Simulation summary

Formula; Space group; System; Functional; Remark; Result
Ca₄IrO₆; R-3c; C(O), 1/24 substitution; r²SCAN; -; "total spin moment per cell 2 μ_B; maximum spin magnetic moment on a single atom 0.465 μ_B"
Ta₄C₂SiGe; P-6m2; -; GGA-PBEsol; -; electronic density of states near the Fermi level (within about 0.4 eV) 0.347 states/eV per atom
Sc₄FeTe; C2/c; -; GGA-PBEsol; -; formation energy from the elements -0.51 eV/atom
NbMo₂; I4/mmm; -; LDA; doubtful: it includes the strain energy of another functional's geometry; formation energy from the elements -0.09 eV/atom
Rb₂LiRhH₆; P-3m1; -; PET-OMat-S (machine-learned potential); -; formation energy from the elements -0.40 eV/atom
(1 0 0) ScAsTe surface; P4/nmm; 9.7 Å thick; LDA; -; calculated bandgap energy 0.00 eV
Tl₂ZrBr₆; R-3; ultrathin sheet, thickness of 3 layers; HSE; -; calculated bandgap energy 3.64 eV
(0 1 0) Au₇Ag₅ surface; C2/m; 4.3 Å thick; EAM (force field); -; surface energy per unit area 1.24 J/m²
(1 1 0) VFeGa surface; I4mm; 10.0 Å thick; r2SCAN+rVV10; -; surface energy per unit area 2.22 J/m²
PbVAsO₆; P312; Liᵢ⁰, supercell size: 27 atoms, reference: pure elements; r2SCAN+rVV10; -; formation energy -2.71 eV
(1 1 0) CsCl-type OsAl surface; -; 8.5 Å thick; r²SCAN; -; surface energy per unit area 2.63 J/m²
ZrVRh₆; P4/mmm; W(V), 1/4 substitution; r²SCAN; -; "unit-cell edge length a 3.856 Å; c lattice constant 7.741 Å; doped-site bond distance d_avg, averaged over the 12 nearest neighbours 2.687 Å; relative change in mean atomic volume 0.563 %"
CoCu; R3m; -; PBEsol+DMFT; -; "long-time d-shell moment in the paramagnet (maximum over sites) 0.963 μ_B; largest instantaneous d-electron local moment 1.643 μ_B"
Mg2SiO4; Fd-3m; Sb substituting for Mg, 1 in 16; HSE; -; "calculated highest occupied to lowest unoccupied eigenvalue gap 1.779 eV; total spin moment per cell 1 μ_B; maximum spin magnetic moment on a single atom 0.193 μ_B"
Mg₅PdZn₂; Fmmm; Ag(Pd), 1/8 substitution; GGA-PBEsol; -; substitution energy E_sub 0.81 eV
hP12-WB2; P63/mmc; Ga substituting for B (site 1 of 3), 3.12% Ga; r²SCAN; -; "unit-cell edge length a 3.037 Å; c lattice constant 14.09 Å; doped-site bond distance d_avg, averaged over the 3 nearest neighbours 1.913 Å; relative change in mean atomic volume 2.622 %"
wolframite-type scandium niobate; -; Er(Nb), 1/4 substitution; rMS-RPBEl; -; "total spin moment per cell 5 μ_B; maximum spin magnetic moment on a single atom 3.062 μ_B"
Cd₅ZnSTe₅; P3m1; S(Te)⁰ (site 2 of 5), 36 atoms per supercell; r2SCAN0; -; "calculated largest eigenvalue gap in the neighborhood of the Fermi level 1.916 eV; calculated highest occupied to lowest unoccupied eigenvalue gap 1.916 eV"
Sc₈C₃Se₃O; R-3m; B(C), 1/6 substitution; r2SCAN+SOC; doubtful: it includes the strain energy of another functional's geometry; substitution energy E_sub 1.20 eV
Pd₂NiSn₄; R-3m; Sb(Sn) (7-fold site), 1/16 substitution; r²SCAN; -; substitution energy E_sub 0.17 eV
AlSiO₃; -; (10-10) surface slab, ~8 Å thick, indexed on the ordered crystal's axes, outermost O replaced by S; rVV10; -; calculated bandgap energy 2.96 eV
YRhAu₂; I4/mmm; -; LDA; -; "electronic density of states near the Fermi level (within about 0.2 eV) 0.297 states/eV per atom; mean Fermi speed 4.581 10⁵ m/s; isotropic shear modulus μ (Hill approximation) 61.68 GPa; VRH Young's modulus 164.6 GPa; single-crystal elastic constant C11 219.7 GPa; single-crystal elastic constant C12 156.7 GPa"
InGa₆AlN₈; P3m1; -; r²SCAN; -; "calculated largest eigenvalue gap in the neighborhood of the Fermi level 1.293 eV; calculated highest occupied to lowest unoccupied eigenvalue gap 1.293 eV"
(0 1 0) In₃Ga₂P₂As₃ surface; Cm; 6.2 Å thick; HSE; -; "average nearest-neighbor distance ⟨dNN⟩ 2.463 Å; film thickness (nucleus to nucleus) 4.845 Å; smallest interatomic separation 2.329 Å"